DFT results

When fcc Cu Σ5(210)[001] STGB (Au on a host site at the boundary) (boundary decorated with one Au atom per 0.14 nm², elongated along its normal at 0 K with the cross-section held fixed, bicrystal cell of 30 sites, smallest width 3.6 Å, interboundary distance 12 Å) is calculated with RPBE (remark: not checked against measurements; too small to tell from the scatter between runs), the theoretical tensile strength change compared with the solute-free boundary is -1.4 %.